With r²SCAN + spin-orbit coupling, we obtain for C12H12N2O5 in P-1 a r2SCAN band gap with spin-orbit coupling of 2.67 eV.
With r²SCAN+rVV10, we obtain for Cs8Bi2Te in Immm an effective mass of electrons along the crystallographic c axis of 0.25 m_0, a me*[100] of 0.26 m_0 and an electron m* (∥ b) of 0.27 m_0.
Calculations on Sr2Rh4Sb3As in P-4m2 with r²SCAN yield a first-neighbor distance r(Rh–As) of 2.56 Å, a first-neighbor distance r(Rh–Sb) of 2.56 Å and a first-neighbor distance r(Sr–Sb) of 3.39 Å.
With r²SCAN+U, we obtain for Mg30CoMnO32 in P4/mmm an effective mass of electrons along the crystallographic c axis of 46 m_0.
Calculations on RhPd2PtGe2 in Pmc21 with r²SCAN yield an ε1 at 633 nm of 0.93 and an imaginary permittivity ε″ at 633 nm of 21.
With r²SCAN+rVV10, we obtain for Rb2OsCl5F in I4mm a volume of 26 Å³/atom.
Calculations on K6BaBr8 in Fm-3m with r²SCAN+rVV10 yield a Pugh ratio (K/G) of 1.83, a longitudinal speed of sound of 2.83 km s⁻¹, a transverse sound velocity of 1.59 km s⁻¹, an average sound velocity of 1.77 km s⁻¹, a Debye temp. of 157 K and a κph,min of 0.30 W/mK.
Calculations on C6H7NO3S in Pca21 with r²SCAN + spin-orbit coupling yield a magnitude of the valence-band spin splitting of 2 meV and a CB spin splitting of 0.00 meV.
With r²SCAN, we obtain for Y6SiSe5 in C2/m a volume of 24 Å³/atom.
With r²SCAN, we obtain for V2RuB2 in Cmmm a mean atoms-in-molecules (AIM) basin volume for V of 8.3 Å^3, a mean atoms-in-molecules (AIM) basin volume for Ru of 16.6 Å^3 and a mean atoms-in-molecules (AIM) basin volume for B of 8.1 Å^3.
Calculations on FeCr2SeS3 in Imm2 with HSE06 yield a computed bandgap of 1.4 eV.
Calculations on SrNiSb in P63/mmc with r²SCAN+rVV10 yield a bare Drude plasma energy of 3.99 eV, a smallest eigenvalue of the unscreened plasma frequency tensor of 1.26 eV, a lowest plasmon excitation energy of 12.59 eV, a solar absorptance of an opaque sample of 52 %, a daylight transmittance of a 10 nm film of 52 % and a spectral extent of optical hyperbolicity of 0.33 eV.
With r²SCAN shifted to the HSE06 gap, we obtain for LiPoO2Br in P21/m a static refractive index n(0) of 2.12, a high-frequency dielectric constant ε∞ of 4.49, a refractive index n (λ = 589 nm) of 2.20, a birefringence in the long-wavelength limit of 0.094, a refractive-index anisotropy at 589 nm of 0.114 and an Abbe number of 19.
Calculations on CaScCu4 in F-43m with r²SCAN yield a volume of 16 Å³/atom.
With r²SCAN+rVV10, we obtain for Sr3Pb3Cu3O8Cl in Pm a first-neighbor distance r(Cu–O) of 1.84 Å, a first-neighbor distance r(Pb–O) of 2.12 Å, a first-neighbor distance r(Sr–O) of 2.46 Å and a first-neighbor distance r(Sr–Cl) of 3.14 Å.
Calculations on C22H16Cd2N6O8 in P-1 with r²SCAN+rVV10 yield a Cd-site Vzz of -6.16 ×10²¹ V/m² and an EFG asymmetry parameter η at the Cd site of 0.42.